[PBEsol] Y3PdNiCuGa3 [P-6] (remark: without LO-TO splitting): highest phonon wavenumber at q = 0 (without LO–TO splitting) = 208 1/cm
[r2SCAN] Sr8InN4 [R-3m]: a = 7.716 Å, c = 23.70 Å, mass density = 3.554 g/cm³, average nearest-neighbor distance ⟨dNN⟩ = 2.666 Å
[PBEsol] NaBaCdAs [P4/nmm], cell parameters taken from NaBaCdSb (remark: doubtful): mean density of states in a window of roughly ±0.2 eV centred on EF = 0.505 states/eV per atom
[r2SCAN] Pt5Pd [P4/mmm]: a = 2.783 Å, c = 11.78 Å, mass density = 19.69 g/cm³, average nearest-neighbor distance ⟨dNN⟩ = 2.777 Å
[PET-OMAD-S+D3(BJ) (machine-learned potential)] chalcopyrite CuGaTe2: mean atomic volume = 26 Å³/atom
[HSE06+D3] Hf2Ti2S5Se3 [Pm]: computed electronic band gap = 0.6 eV
[EAM (force field)] Pt3Ag5 [Cmmm]: mean atomic volume = 16 Å³/atom
[r²SCANh] BeMg7S6Se2 [P3m1]: computed electronic band gap = 3.9 eV